DFT results

formula & symmetry & system & method & remark & result \\
\hline
W4Ag & Fmmm & +1.2% biaxial strain in the (001) plane & DFT-PBEsol & - & density of states within about 0.2 eV of the Fermi level 0.561 states/eV per atom \\
HfMoS₄ (hafnium molybdenum sulfide) & P4̄m2, no. 115 & lattice parameters set to HfZrS₄ values & DFT-PBEsol & doubtful & density of states within about 0.2 eV of the Fermi level 0.202 states/eV per atom; spin polarisation near the Fermi level 46.12 % \\
AuAg2In3 & Amm2 & - & DFT-PBE & - & density of states within about 0.2 eV of the Fermi level 0.292 states/eV per atom \\
Ni₄GeSi₃ & Pm, no. 6 & - & DFT (LDA) & - & density of states within about 0.2 eV of the Fermi level 0.266 states/eV per atom \\
WBiBr & P-6m2 & - & optB88-vdW & - & density of states within about 0.2 eV of the Fermi level 0.854 states/eV per atom \\
InPN₂ & P3m1, no. 156 & lattice parameters set to InBN₂ values & DFT-PBE & - & density of states within about 0.2 eV of the Fermi level 0.426 states/eV per atom; mean Fermi velocity 3.266 10⁵ m/s \\
ScSbSeTe₂ & Imm2, no. 44 & lattice parameters set to AsSbSeTe₂ values & DFT-PBEsol & - & density of states within about 0.2 eV of the Fermi level 0.600 states/eV per atom \\
HgSbSe₂ & P3m1, no. 156 & - & RPBE & - & density of states within about 0.2 eV of the Fermi level 0.603 states/eV per atom; mean Fermi velocity 2.719 10⁵ m/s \\
Th-Ru-Sn compound ThRu₂Sn₂ & I4/mmm, no. 139 & - & DFT-PBEsol & - & density of states within about 0.2 eV of the Fermi level 0.511 states/eV per atom; shear modulus (Hill average) 29.07 GPa; Young's modulus (Hill average) 81.59 GPa; elastic constant C11 161.3 GPa; elastic constant C12 152.6 GPa; elastic constant C13 105.5 GPa \\
Pb₂CuHgO₄ (lead copper mercury oxide) & P4/mmm, no. 123 & - & PBEsol+U & - & density of states within about 0.2 eV of the Fermi level 0.103 states/eV per atom \\
TiReS₃Se & P3m1, no. 156 & under an applied pressure of 3 GPa & rev-vdW-DF2 & - & density of states within about 0.2 eV of the Fermi level 0.706 states/eV per atom \\
Li-Au compound LiAu₃ & I4/mmm, no. 139 & - & WC & - & density of states within about 0.2 eV of the Fermi level 0.226 states/eV per atom; mean Fermi velocity 10.99 10⁵ m/s \\
Hf₂TiSe₆ (hafnium titanium selenide) & P3̄m1, no. 164 & - & AM05 & - & density of states within about 0.2 eV of the Fermi level 0.141 states/eV per atom \\
AgSb2Au & Cmmm & - & r²SCAN+D3(BJ) & - & density of states within about 0.2 eV of the Fermi level 0.367 states/eV per atom; mean Fermi velocity 12.83 10⁵ m/s \\
Sr₂NbWO₆ (strontium niobium tungsten oxide) & P4/m, no. 83 & under an applied pressure of 4 GPa & DFT (LDA) & - & density of states within about 0.2 eV of the Fermi level 0.223 states/eV per atom \\
Si₄GeC₃ & P4̄3m, no. 215 & ε_[111] = -2%, uniaxial & DFT-PBE & doubtful & density of states within about 0.2 eV of the Fermi level 0.106 states/eV per atom \\
PbTi2HfO6 & P4/mmm & - & DFT-PBE & - & density of states within about 0.2 eV of the Fermi level 0.295 states/eV per atom \\
ZrTaV₂N₄ (zirconium tantalum vanadium nitride) & R3̄m, no. 166 & - & DFT-PBEsol & - & density of states within about 0.2 eV of the Fermi level 0.572 states/eV per atom \\
Ca-Pb compound Ca₃Pb & Pm3̄m, no. 221 & -2% isotropic strain within the (110) plane & DFT-PBEsol & doubtful: the average over energy may be far from the value at the Fermi level itself, and can even change the other way & density of states within about 0.2 eV of the Fermi level 0.550 states/eV per atom; mean Fermi velocity 1.925 10⁵ m/s \\
Ni-Cu-Sn compound Ni₃Cu₃Sn₂ & Pm, no. 6 & +1.5% shear deformation between [010] and [001] & DFT-r2SCAN & - & density of states within about 0.2 eV of the Fermi level 0.458 states/eV per atom; energy relative to the unstrained cell 0.531 meV/atom; shear stress 0.875 GPa \\
ReSTe & P-6m2 & - & optB88-vdW & - & density of states within about 0.2 eV of the Fermi level 0.859 states/eV per atom \\
Na6CS & P-6m2 & - & DFT-PBE & - & density of states within about 0.2 eV of the Fermi level 0.236 states/eV per atom \\
ZrSnS2Se2 & Pm & - & DFT (LDA) & - & density of states within about 0.2 eV of the Fermi level 0.202 states/eV per atom \\
TaOTe & Pmn2₁, no. 31 & under an applied pressure of 2.5 GPa & DFT-r2SCAN & - & density of states within about 0.2 eV of the Fermi level 0.577 states/eV per atom \\
FeSi & P213 & on the lattice of OsSi & DFT-PBEsol & - & density of states within about 0.2 eV of the Fermi level 0.922 states/eV per atom; spin polarisation near the Fermi level -75.09 %; largest spin moment on one atom 1.181 μB \\
HfTa₃Si₄ (hafnium tantalum silicide) & Pmm2, no. 25 & - & DFT-PBEsol & - & density of states within about 0.2 eV of the Fermi level 0.460 states/eV per atom \\
Cu-Sn compound CuSn & P6/mmm, no. 191 & - & DFT (LDA) & - & density of states within about 0.2 eV of the Fermi level 0.381 states/eV per atom \\
Re3Mn3In2C2 & P-4m2 & -1.5% biaxial strain in the (001) plane & DFT-PBEsol & not the ground state & density of states within about 0.2 eV of the Fermi level 0.788 states/eV per atom; spin polarisation near the Fermi level -7.79 %; largest spin moment on one atom 1.863 μB; energy relative to the unstrained cell 9.947 meV/atom; mean in-plane stress, positive in tension -8.362 GPa \\
LiCo2GaO4 & C2/m & +1% biaxial strain in the (001) plane & DFT-PBEsol & doubtful & density of states within about 0.2 eV of the Fermi level 0.085 states/eV per atom \\
Fe-Co-Au compound Fe₂Co₃Au₃ & Pmmm, no. 47 & under an applied pressure of 16 GPa & PW91 & - & density of states within about 0.2 eV of the Fermi level 0.760 states/eV per atom; spin polarisation near the Fermi level -62.55 %; largest spin moment on one atom 2.912 μB \\
Ir-Rh-Co compound IrRhCo₂ & R3̄m, no. 166 & +2.25% shear deformation between [0001] and [11̄00] & DFT-PBE & - & density of states within about 0.2 eV of the Fermi level 1.437 states/eV per atom; mean Fermi velocity 3.511 10⁵ m/s; spin polarisation near the Fermi level -13.60 %; largest spin moment on one atom 1.572 μB \\
MoHfP2 & P-3m1 & +1.2% uniaxial strain along [11-20] & DFT (LDA) & - & density of states within about 0.2 eV of the Fermi level 0.428 states/eV per atom \\